Computed values

Compound	System	Method	Remark	VBM depth below the mean vacuum level of the two faces [eV]	Average electron affinity (EA) of the top and bottom surfaces [eV]	Calculated E_gap (counting any surface states) [eV]
slab model of the orthorhombic Pca21 ZrO2 (110) surface (free-standing, 8 cation layers)	top and bottom surfaces each with 1 NH replacing oxygen per 37 Å² cell, polar direction c	HSE06 on r2SCAN+rVV10 geometries	not checked against measurements; sensitive to the arrangement of H; the k-mesh can miss a band edge	6.06	1.30	4.8
freestanding HfO2 membrane with (100) faces and 2 cation layers, derived from the monoclinic P21/c polymorph	unpassivated	one-shot HSE06 on r2SCAN+rVV10 orbitals and geometries	not checked against measurements; the k-mesh can miss a band edge	8.38	3.07	5.3